Computed values

(101) surface of α-cristobalite SiO2 with 4.9 Q³ silanols/nm², band of the O-H stretch of weakly hydrogen-bonded OH bonded to Hf and Si (one mode per cell) at the reacting site after the step Ga-O-H* + HfCl4 → Ga-O-HfCl3* + HCl (earlier: GaMe3 binds at O-H and loses Me as CH4, then H2O replaces the grafted group's Me with OH, releasing CH4 (twice)), 1.6 nm² supercell by r2SCAN+rVV10 (remark: such values missed their lab check in r2SCAN+rVV10; the product may have lower forms) -> harmonic wavenumber 3530 cm-1, harmonic wavenumber with D in place of H 2570 cm-1